According to harmonic transition-state theory on RPBE//rev-vdW-DF2, the surface reaction O3* → O2* + O* on the (211) face of rhodium at an initial methylcyclopentadienyl (MeCp) coverage of 1.7 nm⁻² (surface cell area 1.78 nm²) (remark: the layer has a lower arrangement that the search missed; no saddle was found on the path) has a log₁₀ of the reaction probability per gas-surface collision at 300 °C, without blocking by the layer of 0.0.
At the r²SCAN level, a single interstitial Au atom in a-Ir45Ta55 (optimized from starting points in the largest free-volume pockets, avg. over sites) (remark: a learned potential made the glass) shows a QB(Au), relaxed site of -0.98 e, a volume assigned to gold at rest by Bader partitioning of the charge density of 19.4 Å^3, an Au magnetic moment at the energy minimum of 0 μB and a separation of the gold atom from its closest neighbor in the relaxed state of 2.62 angstrom.
At the r2SCAN on r2SCAN+rVV10 geometries level, a surface Si atom (bonded to 3 Ge, and to O of the adsorbate; 4.4 Å below the adsorbate-free surface's top heavy atom) beside reacted O3 (split into 3 × O (on Si)) on (100)-oriented Si0.5Ge0.5 with a bare surface (tilted dimers, p(2×2) superstructure) (adsorbed at an areal density of 0.82/nm²) (remark: one random arrangement of the alloy; other products may be lower) shows a ground-state QTAIM charge of Si of 1.20 e and a QTAIM charge of Si in the presence of the core hole, including the hole's charge of 0.43 e.
At the r²SCAN level, an O vacancy in the interfacial region between an amorphous Al2O3 film and the ZnO(11-20) substrate (z = 5.3 Å into a-Al2O3 (z = 0 at interface 1), bonding neighbors: 3 Al) (remark: one site in one model; one charge is only metastable; includes a wider rearrangement of the stack; not converged with the cell's size; a lower structure may be missing; the same calculation in HSE06 missed its lab check) shows a thermodynamic charge transition level ε(+2/+1) referenced to the ZnO valence band maximum of 3.50 eV and a thermodynamic charge transition level ε(+2/0) referenced to the ZnO valence band maximum of 2.66 eV.